DFT results

PBEsol + dilute-defect thermodynamics with r2SCAN vibrations gives a Si_W center in tungsten disilicide (WSi2) in I4/mmm, No. 139 (remark: not checked against measurements; may not be converged with the cell's size) a log10 c_eq (per lattice site) at 400 °C, stoichiometric composition of -25.9, a log10 of the equilibrium defect concentration per lattice site at 400 °C with 0.2 at.% excess Si of -7.6 and a log10 of the equilibrium defect concentration per lattice site at 400 °C with 0.2 at.% excess W of -55.4.